Simulation summary

(001)-oriented tetragonal AgZr2 surface [I4/mmm], film thickness 17.9 Å; PW91; electronic density of states near the Fermi level (within about 0.2 eV): 1.036 states/eV per atom
(010)-oriented orthorhombic TiTaO4 surface [Cmmm], film thickness 6.8 Å; LDA (remark: doubtful); electronic density of states near the Fermi level (within about 0.2 eV): 0.446 states/eV per atom; electron spin polarization in an energy window around EF: 43.08 %
AgAl3, (010) film, about 12 Å thick ({110} on the underlying cubic axes); PW91 (remark: doubtful); electronic density of states near the Fermi level (within about 0.2 eV): 0.471 states/eV per atom
fcc Ca [Fm-3m]; PBE; electronic density of states near the Fermi level (within about 0.2 eV): 1.309 states/eV per atom; average vF: 3.905 10⁵ m/s
tetragonal PdAs2 [I4/mmm], two-dimensional structure, 5L; PBE+D3(BJ) (remark: doubtful); electronic density of states near the Fermi level (within about 0.2 eV): 0.417 states/eV per atom
(11-20)-oriented hexagonal CoIrMn2Ge2 surface [P-6m2], film thickness 4.1 Å; PBEsol; electronic density of states near the Fermi level (within about 0.2 eV): 0.922 states/eV per atom; electron spin polarization in an energy window around EF: 4.29 %; maximum site-projected spin moment: 2.923 μ_B
(100)-oriented FeB-type TiSi surface [Pnma], film thickness 13.1 Å; WC; electronic density of states near the Fermi level (within about 0.2 eV): 0.552 states/eV per atom
orthorhombic MoW2Si6 [Fmmm]; PBE (remark: doubtful); electronic density of states near the Fermi level (within about 0.2 eV): 0.083 states/eV per atom
orthorhombic Ag2Au3 [Immm]; PBE; electronic density of states near the Fermi level (within about 0.2 eV): 0.235 states/eV per atom
(100)-oriented tetragonal NiBe3 surface [I4/mmm], film thickness 7.8 Å; PBEsol; electronic density of states near the Fermi level (within about 0.2 eV): 0.312 states/eV per atom
(100)-oriented orthorhombic HfSi2 surface [Fddd], film thickness 3.8 Å; PBE; electronic density of states near the Fermi level (within about 0.2 eV): 0.555 states/eV per atom
TaW [P2/m], (010) surface, 15.9 Å film; rev-vdW-DF2; electronic density of states near the Fermi level (within about 0.2 eV): 0.834 states/eV per atom